Task: estimate the HISS result for ordered Zr2Ge0.5Si0.5 (I422, #97).
Answer: theoretical band gap 0.00 eV

Q: What does GGA-PBEsol give for Pb3Ge5 (Amm2, #38) (under biaxial strain of +0.75% in the (010) plane)?
A: The density of states N(E) averaged over approximately E_F ± 0.2 eV is 0.224 states/eV per atom, the strain energy is 0.697 meV per atom and the average in-plane normal stress (+ tensile, − compressive) is 0.406 GPa.